Simulation summary

compound & symmetry & system & theory & remark & weakest principal component of the ruthenium-101 hyperfine interaction [MHz] & principal ¹⁰¹Ru hyperfine coupling constant (intermediate in magnitude) [MHz] & ¹⁰¹Ru HFC principal value A_i (largest in magnitude) [MHz] & A_iso,cp(¹⁰¹Ru) [MHz] \\
\hline
wurtzite AlN & P63mc & Ru on Al's site, charge 0, spin 1/2, about C1 symmetry, nucleus: Ru with 4 N at 2.01 to 2.10 Å, part of the defect and with the most spin & HSE06 & transition-metal guests' couplings missed their lab check; the orbital term is left out, and may be large & 2.61 & 45.7 & 110 & 17.4 \\